| compound | case | theory | remark | (-1/-2) charge transition level above the VBM of 4H-SiC [eV] |
|---|---|---|---|---|
| C vacancy near the interface of SiO2 on the (11-20) face of 4H-SiC | 0.7 Å inside the 4H-SiC as measured from interface 1, site with 4 bonds to Si | TASK | one site in one model; includes a wider rearrangement of the stack; the same calculation in HSE06 missed its lab check | 2.79 |